An O atom (bonded to 2 In and 1 Ga; 2.87 Å from the defect) at an O vacancy (charge +2; the missing O was bonded to 2 Ga and 2 Zn; nearest metals Ga at 2.1 Å, Zn at 2.2 Å, Zn at 2.3 Å, Ga at 2.3 Å and In at 3.4 Å) in InGaZnO4 quenched into the amorphous state at 3 K ps⁻¹ was studied in LAK on r2SCAN geometries (remark: such values missed their lab check; a learned potential made the glass), where its ¹⁷O quadrupole coupling C_Q (eQV_zz/h) equals 4.20 MHz.
Within DFT-r2SCAN, an O atom (bonded to 3 Ga at 1.80 to 1.91 Å) in amorphous In-Ga-Zn oxide (In:Ga:Zn = 1:2:1) (defect-free, quenched sample 1) (remark: such values missed their lab check; a learned potential made the glass) is found to have a ¹⁷O quadrupole coupling C_Q (eQV_zz/h) of 5.29 MHz and an EFG asymmetry parameter η of 0.33.
An O atom (bonded to 3 In and 1 Zn; 3.87 Å from the defect) at an O vacancy holding one H (charge +1; as H on metal; the missing O was bonded to 1 In and 2 Ga; nearest metals Ga at 1.8 Å, In at 2.3 Å, Ga at 2.7 Å, In at 3.6 Å and In at 3.6 Å) in amorphous In-Ga-Zn oxide (In:Ga:Zn = 4:1:1) was studied in LAK on r2SCAN geometries (remark: such values missed their lab check; a learned potential made the glass), where its ¹⁷O quadrupole coupling C_Q (eQV_zz/h) equals -2.25 MHz.
An O atom (bonded to 1 In and 2 Zn; 3.56 Å from the defect) at an O vacancy holding one H (charge -1; as H on metal; the missing O was bonded to 1 In, 1 Ga and 1 Zn; nearest metals Ga at 1.8 Å, Zn at 2.0 Å, In at 2.5 Å, Zn at 3.0 Å and Zn at 3.3 Å) in amorphous multicomponent oxide with In, Ga and Zn cations in a mole ratio of 2:1:2 was studied in HSE06 on r2SCAN geometries (remark: such values missed their lab check; a learned potential made the glass; it may ionize in a larger cell; metals trap two of the electrons, and in HSE06 such forms are almost never as stable as charge +1; includes a lasting rearrangement of the glass), where its ¹⁷O quadrupole coupling C_Q (eQV_zz/h) equals 5.26 MHz.
An O atom (bonded to 1 Ga and 3 Zn; 3.40 Å from the defect) at an O vacancy holding one H (charge +1; as H on metal; the missing O was bonded to 1 In and 2 Zn; nearest metals Zn at 1.8 Å, Zn at 1.9 Å, In at 2.8 Å, Zn at 2.8 Å and Zn at 3.3 Å) in amorphous multicomponent oxide with In, Ga and Zn cations in a mole ratio of 1:1:2 was studied in LAK on r2SCAN geometries (remark: such values missed their lab check; a learned potential made the glass; the sign means little, as η is near 1), where its ¹⁷O quadrupole coupling C_Q (eQV_zz/h) equals 2.73 MHz.
An O atom (bonded to 4 In; 3.69 Å from the defect) at an O vacancy holding two H (charge +2; as one H on metal and a hydroxyl; the missing O was bonded to 3 In and 1 Zn; nearest metals Zn at 1.9 Å, In at 2.2 Å, In at 2.2 Å, In at 2.7 Å and Zn at 3.3 Å) in amorphous indium-zinc oxide (1:1 In:Zn) was studied in LAK on r2SCAN geometries (remark: such values missed their lab check; a learned potential made the glass; the structure isn't a minimum in HSE06), where its ¹⁷O quadrupole coupling C_Q (eQV_zz/h) equals 5.83 MHz.
Within HSE06 on r2SCAN geometries, an O atom (bonded to 1 Ga and 2 Zn; 2.86 Å from the defect) at an O vacancy holding one H (charge -1; as H on metal; the missing O was bonded to 2 Ga and 1 Zn; nearest metals Ga at 1.6 Å, Ga at 1.7 Å, Zn at 2.1 Å, Zn at 2.6 Å and Zn at 3.5 Å) in amorphous gallium-zinc oxide (1:2 Ga:Zn) (remark: such values missed their lab check; a learned potential made the glass; metals trap two of the electrons, and in HSE06 such forms are almost never as stable as charge +1) is found to have a ¹⁷O quadrupole coupling C_Q (eQV_zz/h) of 5.33 MHz.
An O atom (bonded to 2 In and 1 Ga; 3.53 Å from the defect) at interstitial H (charge +1; as a hydroxyl; nearest metals Zn at 2.4 Å, Ga at 2.4 Å, In at 2.7 Å, Zn at 3.1 Å and In at 3.1 Å) in amorphous In-Ga-Zn oxide (In:Ga:Zn = 1:3:2) was studied in DFT-r2SCAN (remark: such values missed their lab check; a learned potential made the glass), where its ¹⁷O quadrupole coupling C_Q (eQV_zz/h) equals 5.20 MHz and its EFG asymmetry parameter η equals 0.34.
An O atom (bonded to 2 Ga and 1 Zn at 1.84 to 1.90 Å) in amorphous multicomponent oxide with In, Ga and Zn cations in a mole ratio of 1:3:6 (defect-free, quenched sample 3) was studied in LAK on r2SCAN geometries (remark: such values missed their lab check; a learned potential made the glass), where its ¹⁷O quadrupole coupling C_Q (eQV_zz/h) equals 5.08 MHz.
Within LAK on r2SCAN geometries, an O atom (bonded to 1 In, 1 Ga and 1 Zn at 1.83 to 2.09 Å) in amorphous multicomponent oxide with In, Ga and Zn cations in a mole ratio of 2:1:1 (defect-free, quenched sample 1) (remark: such values missed their lab check; a learned potential made the glass) is found to have a ¹⁷O quadrupole coupling C_Q (eQV_zz/h) of 4.75 MHz.
Within r2SCAN with semicore states, an O atom (bonded to 4 In at 2.12 to 2.45 Å) in amorphous indium-gallium oxide (2:1 In:Ga) (defect-free, quenched sample 1) (remark: such values missed their lab check; a learned potential made the glass) is found to have a ¹⁷O quadrupole coupling C_Q (eQV_zz/h) of 3.18 MHz.